Calculations on the gas-phase reaction Se(OEt)2 + H2O → Se(OH)(OEt) + EtOH with transition-state theory on ωB97M-V//PBE0-D3(BJ) (remark: not checked against measurements; the barrier from the reactants' complex may be much higher) yield a log10 of the rate per molecule in s⁻¹ under 100 Pa of the co-reactant (200 °C) of -11.4, a log10 of the rate per molecule in s⁻¹ under 100 Pa of the co-reactant (300 °C) of -9.0 and a log10 of the rate per molecule in s⁻¹ under 100 Pa of the co-reactant (400 °C) of -7.3.

Calculations on the gas-phase reaction Mo(OEt)6 + NH3 → Mo(NH2)(OEt)5 + EtOH with transition-state theory on ωB97M-V//PBE0-D3(BJ) (remark: not checked against measurements; the barrier from the reactants' complex may be much higher) yield a log10 of the rate per molecule in s⁻¹ under 100 Pa of the co-reactant (200 °C) of -9.4, a log10 of the rate per molecule in s⁻¹ under 100 Pa of the co-reactant (300 °C) of -7.4 and a log10 of the rate per molecule in s⁻¹ under 100 Pa of the co-reactant (400 °C) of -6.1.

Calculations on the gas-phase reaction NbMe5 + H2O → NbMe4(OH) + CH4 with transition-state theory on ωB97M-V//PBE0-D3(BJ) (remark: not checked against measurements; the barrier from the reactants' complex may be much higher) yield a log10 of the rate per molecule in s⁻¹ under 100 Pa of the co-reactant (200 °C) of -0.2, a log10 of the rate per molecule in s⁻¹ under 100 Pa of the co-reactant (300 °C) of 0.2 and a log10 of the rate per molecule in s⁻¹ under 100 Pa of the co-reactant (400 °C) of 0.5.

With transition-state theory on r²SCAN-D4//PBE0-D3(BJ), we obtain for the gas-phase reaction TiCp2Cl2 + SiH4 → TiCp2HCl + SiH3Cl (remark: not checked against measurements) a log10 of the rate per molecule in s⁻¹ under 100 Pa of the co-reactant (200 °C) of -10.2, a log10 of the rate per molecule in s⁻¹ under 100 Pa of the co-reactant (300 °C) of -8.0 and a log10 of the rate per molecule in s⁻¹ under 100 Pa of the co-reactant (400 °C) of -6.4.

With transition-state theory on ωB97M(2)//PBE0-D3(BJ), we obtain for the gas-phase reaction Nb(NMe2)5 + H2O → Nb(NMe2)4(OH) + HNMe2 (remark: not checked against measurements; the reactants first form a complex; the barrier from the reactants' complex may be much higher) a log10 of the rate per molecule in s⁻¹ under 100 Pa of the co-reactant (200 °C) of 2.9, a log10 of the rate per molecule in s⁻¹ under 100 Pa of the co-reactant (300 °C) of 2.7 and a log10 of the rate per molecule in s⁻¹ under 100 Pa of the co-reactant (400 °C) of 2.6.

With transition-state theory on ωB97M(2)//PBE0-D3(BJ), we obtain for the gas-phase reaction WBr4 + SiH4 → WHBr3 + SiH3Br (remark: not checked against measurements; oxidative addition wasn't searched) a log10 of the rate per molecule in s⁻¹ under 100 Pa of the co-reactant (200 °C) of -5.5, a log10 of the rate per molecule in s⁻¹ under 100 Pa of the co-reactant (300 °C) of -3.9 and a log10 of the rate per molecule in s⁻¹ under 100 Pa of the co-reactant (400 °C) of -2.8.

With transition-state theory on CCSD(T)//ωB97M-V, we obtain for the gas-phase reaction NbH5 + NH3 → NbH4(NH2) + H2 (remark: not checked against measurements; the reactants first form a complex; the barrier from the reactants' complex may be much higher) a log10 of the rate per molecule in s⁻¹ under 100 Pa of the co-reactant (300 °C) of 6.9 and a log10 of the rate per molecule in s⁻¹ under 100 Pa of the co-reactant (400 °C) of 6.3.

With transition-state theory on ωB97M-V//PBE0-D3(BJ), we obtain for the gas-phase reaction Hf(OMe)4 + H2O → Hf(OH)(OMe)3 + MeOH (remark: not checked against measurements; the saddle lies below the separated products; the reactants first form a complex; the barrier from the reactants' complex may be much higher) a log10 of the rate per molecule in s⁻¹ under 100 Pa of the co-reactant (200 °C) of 3.8, a log10 of the rate per molecule in s⁻¹ under 100 Pa of the co-reactant (300 °C) of 3.7 and a log10 of the rate per molecule in s⁻¹ under 100 Pa of the co-reactant (400 °C) of 3.7.

Calculations on the gas-phase reaction Ru(EtCp)Me(CO)2 + NH3 → RuMe(NH2)(CO)2 + EtCpH with transition-state theory on ωB97M-V//PBE0-D3(BJ) (remark: not checked against measurements; the saddle lies below the separated products; the barrier from the reactants' complex may be much higher) yield a log10 of the rate per molecule in s⁻¹ under 100 Pa of the co-reactant (200 °C) of -17.2, a log10 of the rate per molecule in s⁻¹ under 100 Pa of the co-reactant (300 °C) of -13.8 and a log10 of the rate per molecule in s⁻¹ under 100 Pa of the co-reactant (400 °C) of -11.5.

With transition-state theory on PBE0-D3(BJ), we obtain for the gas-phase reaction In(OMe)3 + H2O → In(OH)(OMe)2 + MeOH (remark: not checked against measurements; the saddle lies below the separated products; the reactants first form a complex; the barrier from the reactants' complex may be much higher) a log10 of the rate per molecule in s⁻¹ under 100 Pa of the co-reactant (400 °C) of 6.8.

Calculations on the gas-phase reaction AsEt3 + HF → AsEt2F + C2H6 with transition-state theory on ωB97M-V//PBE0-D3(BJ) (remark: not checked against measurements; the barrier from the reactants' complex may be much higher) yield a log10 of the rate per molecule in s⁻¹ under 100 Pa of the co-reactant (200 °C) of -18.7, a log10 of the rate per molecule in s⁻¹ under 100 Pa of the co-reactant (300 °C) of -14.9 and a log10 of the rate per molecule in s⁻¹ under 100 Pa of the co-reactant (400 °C) of -12.2.

With transition-state theory on ωB97M(2)//PBE0-D3(BJ), we obtain for the gas-phase reaction In(OiPr)3 + NH3 → In(NH2)(OiPr)2 + iPrOH (remark: not checked against measurements; the saddle lies below the separated products; the reactants first form a complex; the barrier from the reactants' complex may be much higher) a log10 of the rate per molecule in s⁻¹ under 100 Pa of the co-reactant (200 °C) of 5.8, a log10 of the rate per molecule in s⁻¹ under 100 Pa of the co-reactant (300 °C) of 5.3 and a log10 of the rate per molecule in s⁻¹ under 100 Pa of the co-reactant (400 °C) of 4.9.

With transition-state theory on r²SCAN-D4//PBE0-D3(BJ), we obtain for the gas-phase reaction TiEt4 + NH3 → TiEt3(NH2) + C2H6 (remark: not checked against measurements; the barrier from the reactants' complex may be much higher) a log10 of the rate per molecule in s⁻¹ under 100 Pa of the co-reactant (200 °C) of -3.2, a log10 of the rate per molecule in s⁻¹ under 100 Pa of the co-reactant (300 °C) of -2.4 and a log10 of the rate per molecule in s⁻¹ under 100 Pa of the co-reactant (400 °C) of -1.8.

Calculations on the gas-phase reaction SiMe4 + H2S → SiMe3(SH) + CH4 with transition-state theory on CCSD(T)//PBE0-D3(BJ) (remark: not checked against measurements; the barrier from the reactants' complex may be much higher) yield a log10 of the rate per molecule in s⁻¹ under 100 Pa of the co-reactant (200 °C) of -21.9, a log10 of the rate per molecule in s⁻¹ under 100 Pa of the co-reactant (300 °C) of -17.5 and a log10 of the rate per molecule in s⁻¹ under 100 Pa of the co-reactant (400 °C) of -14.4.

With transition-state theory on PBE0-D3(BJ), we obtain for the gas-phase reaction Hf(NMe2)4 + H2S → Hf(NMe2)3(SH) + HNMe2 (remark: not checked against measurements; the reactants first form a complex; the barrier from the reactants' complex may be much higher) a log10 of the rate per molecule in s⁻¹ under 100 Pa of the co-reactant (200 °C) of 2.9, a log10 of the rate per molecule in s⁻¹ under 100 Pa of the co-reactant (300 °C) of 2.8 and a log10 of the rate per molecule in s⁻¹ under 100 Pa of the co-reactant (400 °C) of 2.7.

Calculations on the gas-phase reaction Ir(MeCp)(chd) + HF → IrF(chd) + MeCpH (chd: 1,3-cyclohexadiene) with transition-state theory on PBE0-D3(BJ) (remark: not checked against measurements; the saddle lies below the separated products; the barrier from the reactants' complex may be much higher) yield a log10 of the rate per molecule in s⁻¹ under 100 Pa of the co-reactant (200 °C) of -11.3, a log10 of the rate per molecule in s⁻¹ under 100 Pa of the co-reactant (300 °C) of -8.9 and a log10 of the rate per molecule in s⁻¹ under 100 Pa of the co-reactant (400 °C) of -7.2.

With transition-state theory on PBE0-D3(BJ), we obtain for the gas-phase reaction AsBr3 + H2O → AsBr2(OH) + HBr (remark: not checked against measurements; the barrier from the reactants' complex may be much higher) a log10 of the rate per molecule in s⁻¹ under 100 Pa of the co-reactant (200 °C) of -3.6, a log10 of the rate per molecule in s⁻¹ under 100 Pa of the co-reactant (300 °C) of -2.5 and a log10 of the rate per molecule in s⁻¹ under 100 Pa of the co-reactant (400 °C) of -1.7.

With transition-state theory on r²SCAN-D4//PBE0-D3(BJ), we obtain for the gas-phase reaction SeF2 + NH3 → SeF(NH2) + HF (remark: not checked against measurements; the barrier from the reactants' complex may be much higher) a log10 of the rate per molecule in s⁻¹ under 100 Pa of the co-reactant (200 °C) of -5.7, a log10 of the rate per molecule in s⁻¹ under 100 Pa of the co-reactant (300 °C) of -4.3 and a log10 of the rate per molecule in s⁻¹ under 100 Pa of the co-reactant (400 °C) of -3.3.

With transition-state theory on ωB97M-V//PBE0-D3(BJ), we obtain for the gas-phase reaction Y(MeCp)3 + H2O → Y(MeCp)2(OH) + MeCpH (remark: not checked against measurements; the saddle lies below the separated products; the barrier from the reactants' complex may be much higher) a log10 of the rate per molecule in s⁻¹ under 100 Pa of the co-reactant (200 °C) of 1.6, a log10 of the rate per molecule in s⁻¹ under 100 Pa of the co-reactant (300 °C) of 1.8 and a log10 of the rate per molecule in s⁻¹ under 100 Pa of the co-reactant (400 °C) of 2.0.

Calculations on the gas-phase reaction Rh(iPr-amd)(CO)2 + H2 → RhH(CO)2 + HiPr-amd (iPr-amd: N,N'-diisopropylacetamidinato) with transition-state theory on ωB97M(2)//PBE0-D3(BJ) (remark: not checked against measurements; the saddle lies below the separated products; oxidative addition wasn't searched) yield a log10 of the rate per molecule in s⁻¹ under 100 Pa of the co-reactant (200 °C) of -6.4, a log10 of the rate per molecule in s⁻¹ under 100 Pa of the co-reactant (300 °C) of -4.6 and a log10 of the rate per molecule in s⁻¹ under 100 Pa of the co-reactant (400 °C) of -3.4.

Calculations on the gas-phase reaction Al(tBu)3 + NH3 → Al(tBu)2(NH2) + isobutane with transition-state theory on r²SCAN-D4//PBE0-D3(BJ) (remark: not checked against measurements; the barrier from the reactants' complex may be much higher) yield a log10 of the rate per molecule in s⁻¹ under 100 Pa of the co-reactant (200 °C) of 3.2, a log10 of the rate per molecule in s⁻¹ under 100 Pa of the co-reactant (300 °C) of 3.0 and a log10 of the rate per molecule in s⁻¹ under 100 Pa of the co-reactant (400 °C) of 3.0.

Calculations on the gas-phase reaction SiH2Br2 + HF → SiH2FBr + HBr with transition-state theory on ωB97M-V//PBE0-D3(BJ) (remark: not checked against measurements; the barrier from the reactants' complex may be much higher) yield a log10 of the rate per molecule in s⁻¹ under 100 Pa of the co-reactant (200 °C) of -7.6, a log10 of the rate per molecule in s⁻¹ under 100 Pa of the co-reactant (300 °C) of -5.7 and a log10 of the rate per molecule in s⁻¹ under 100 Pa of the co-reactant (400 °C) of -4.4.

With transition-state theory on ωB97M(2)//PBE0-D3(BJ), we obtain for the gas-phase reaction InCp3 + H2O → InCp2(OH) + CpH (remark: not checked against measurements; the saddle lies below the separated products; the barrier from the reactants' complex may be much higher) a log10 of the rate per molecule in s⁻¹ under 100 Pa of the co-reactant (200 °C) of -1.5, a log10 of the rate per molecule in s⁻¹ under 100 Pa of the co-reactant (300 °C) of -1.1 and a log10 of the rate per molecule in s⁻¹ under 100 Pa of the co-reactant (400 °C) of -0.7.

With transition-state theory on CCSD(T)//PBE0-D3(BJ), we obtain for the gas-phase reaction SiMe3(NMe2) + NH3 → SiMe3(NH2) + HNMe2 (remark: not checked against measurements; the barrier from the reactants' complex may be much higher) a log10 of the rate per molecule in s⁻¹ under 100 Pa of the co-reactant (200 °C) of -13.6, a log10 of the rate per molecule in s⁻¹ under 100 Pa of the co-reactant (300 °C) of -10.9 and a log10 of the rate per molecule in s⁻¹ under 100 Pa of the co-reactant (400 °C) of -9.0.

With transition-state theory on ωB97M(2)//PBE0-D3(BJ), we obtain for the gas-phase reaction WBr6 + H2O → WBr5(OH) + HBr (remark: not checked against measurements; the barrier from the reactants' complex may be much higher) a log10 of the rate per molecule in s⁻¹ under 100 Pa of the co-reactant (200 °C) of -5.8, a log10 of the rate per molecule in s⁻¹ under 100 Pa of the co-reactant (300 °C) of -4.2 and a log10 of the rate per molecule in s⁻¹ under 100 Pa of the co-reactant (400 °C) of -3.1.

With transition-state theory on ωB97M-V//PBE0-D3(BJ), we obtain for the gas-phase reaction GaCp + H2O → Ga(OH) + CpH (remark: not checked against measurements; the barrier from the reactants' complex may be much higher) a log10 of the rate per molecule in s⁻¹ under 100 Pa of the co-reactant (200 °C) of -5.2, a log10 of the rate per molecule in s⁻¹ under 100 Pa of the co-reactant (300 °C) of -3.7 and a log10 of the rate per molecule in s⁻¹ under 100 Pa of the co-reactant (400 °C) of -2.6.

Calculations on the gas-phase reaction MoCpEt(CO)3 + NH3 → MoCp(NH2)(CO)3 + C2H6 with transition-state theory on CCSD(T)//PBE0-D3(BJ) (remark: not checked against measurements; the barrier from the reactants' complex may be much higher) yield a log10 of the rate per molecule in s⁻¹ under 100 Pa of the co-reactant (200 °C) of -22.9, a log10 of the rate per molecule in s⁻¹ under 100 Pa of the co-reactant (300 °C) of -18.4 and a log10 of the rate per molecule in s⁻¹ under 100 Pa of the co-reactant (400 °C) of -15.2.

Calculations on the gas-phase reaction SiH3Me + HF → SiH3F + CH4 with transition-state theory on ωB97M(2)//PBE0-D3(BJ) (remark: not checked against measurements; the barrier from the reactants' complex may be much higher) yield a log10 of the rate per molecule in s⁻¹ under 100 Pa of the co-reactant (200 °C) of -14.0, a log10 of the rate per molecule in s⁻¹ under 100 Pa of the co-reactant (300 °C) of -11.0 and a log10 of the rate per molecule in s⁻¹ under 100 Pa of the co-reactant (400 °C) of -8.9.

With transition-state theory on PBE0-D3(BJ), we obtain for the gas-phase reaction Rh(MeCp)(CO)2 + H2 → RhH(CO)2 + MeCpH (remark: not checked against measurements; the saddle lies below the separated products; oxidative addition wasn't searched) a log10 of the rate per molecule in s⁻¹ under 100 Pa of the co-reactant (200 °C) of -10.6, a log10 of the rate per molecule in s⁻¹ under 100 Pa of the co-reactant (300 °C) of -8.1 and a log10 of the rate per molecule in s⁻¹ under 100 Pa of the co-reactant (400 °C) of -6.3.

Calculations on the gas-phase reaction Al(OEt)3 + H2S → Al(OEt)2(SH) + EtOH with transition-state theory on CCSD(T)//PBE0-D3(BJ) (remark: not checked against measurements; the saddle lies below the separated products; the reactants first form a complex; the barrier from the reactants' complex may be much higher) yield a log10 of the rate per molecule in s⁻¹ under 100 Pa of the co-reactant (200 °C) of 3.9, a log10 of the rate per molecule in s⁻¹ under 100 Pa of the co-reactant (300 °C) of 3.6 and a log10 of the rate per molecule in s⁻¹ under 100 Pa of the co-reactant (400 °C) of 3.4.

Calculations on the gas-phase reaction MoOBr3 + NH3 → MoOBr2(NH2) + HBr with transition-state theory on r²SCAN-D4//PBE0-D3(BJ) (remark: not checked against measurements; the saddle lies below the separated products; the barrier from the reactants' complex may be much higher) yield a log10 of the rate per molecule in s⁻¹ under 100 Pa of the co-reactant (200 °C) of -3.3, a log10 of the rate per molecule in s⁻¹ under 100 Pa of the co-reactant (300 °C) of -2.3 and a log10 of the rate per molecule in s⁻¹ under 100 Pa of the co-reactant (400 °C) of -1.6.

With transition-state theory on PBE0-D3(BJ), we obtain for the gas-phase reaction AlH3 + HF → AlH2F + H2 (remark: not checked against measurements; the reactants first form a complex; the barrier from the reactants' complex may be much higher; at the collision or kT/h limit) a log10 of the rate per molecule in s⁻¹ under 100 Pa of the co-reactant (200 °C) of 7.0 and a log10 of the rate per molecule in s⁻¹ under 100 Pa of the co-reactant (300 °C) of 7.0.